formula; symmetry; functional; remark; energy of mixing ΔE_mix (reference states: Hf2AlN and Hf2AlC, both in space group R-3m) [meV/atom]
Hf6Al3CN2; C2/m; r2SCAN+SOC; doubtful; -22.51
Hf6Al3C2N; C2/m; rev-vdW-DF2; doubtful: it includes the strain energy of another functional's geometry; -15.70